First-principles data

crystal  symmetry  case  method  remark  result
Al6Re  Cmcm  interstitial N next to a vacancy of Al, vacancy on the 8g Al site, in a hole beside the vacant site  GGA-PBEsol  not checked against measurements  formation energy relative to the most stable N site in the extreme Al-rich limit, where a native defect has zero formation energy 2.45 eV; formation energy relative to the most stable N site in the extreme Re-rich limit, where a native defect has zero formation energy 1.91 eV; E_f − E_f,min for N sites at mid-range chemical potentials 2.12 eV
Ru2Si  Pnma  off-center N on Si's site  r²SCAN  not checked against measurements  formation energy relative to the most stable N site in the extreme Ru-rich limit, where a native defect has zero formation energy 0.13 eV; formation energy relative to the most stable N site in the extreme Si-rich limit, where a native defect has zero formation energy 1.51 eV; E_f − E_f,min for N sites at mid-range chemical potentials 0.82 eV
ruthenium aluminide (RuAl)  Pm-3m  rearranged defect that began as N on Al's site  GGA-PBEsol  not checked against measurements; a host atom left its site as it relaxed  formation energy relative to the most stable N site in the extreme Ru-rich limit, where a native defect has zero formation energy 1.52 eV; formation energy relative to the most stable N site in the extreme Al-rich limit, where a native defect has zero formation energy 2.65 eV; E_f − E_f,min for N sites at mid-range chemical potentials 2.08 eV